Within PET-MAD-S 1.6 (machine-learned potential), Ba2Cu2BiAs (Pmmn) is found to have a ΔE relative to the P-6m2 ordered structure (0% unlike pairs) of -15.16 meV/atom.

Within mBEEF, orthorhombic ordered W0.5Mo0.5Se2 (Amm2) (remark: doubtful: it includes the strain energy of another functional's geometry) is found to have a ΔE relative to the P-6m2 ordered structure (0% unlike pairs) of -2.018 meV/atom.

Within PET-MAD-S 1.6 (machine-learned potential), Cs2AgAuS2 (P-6m2) (P-6m2 order with 50% unlike pairs) is found to have a ΔE relative to the P-6m2 ordered structure (0% unlike pairs) of 1.720 meV/atom.

Within r2SCAN-L, hexagonal ordered Hf2Te0.5S0.5 (P-6m2) (P-6m2 order with 50% unlike pairs) (remark: doubtful: it includes the strain energy of another functional's geometry) is found to have a ΔE relative to the P-6m2 ordered structure (0% unlike pairs) of 41.98 meV/atom.

Within GFN1-xTB (tight binding), hexagonal ordered W0.5Mo0.5S2 (P-6m2) (P-6m2 order with 50% unlike pairs) (remark: doubtful: it relaxed to a cell whose proportions differ from the given one's by over 8%) is found to have a ΔE relative to the P-6m2 ordered structure (0% unlike pairs) of 3.054 meV/atom.

Within HSE, hexagonal K2AgAuS2 (P-6m2) (P-6m2 order with 50% unlike pairs) (remark: doubtful: it includes the strain energy of another functional's geometry) is found to have a ΔE relative to the P-6m2 ordered structure (0% unlike pairs) of -0.742 meV/atom.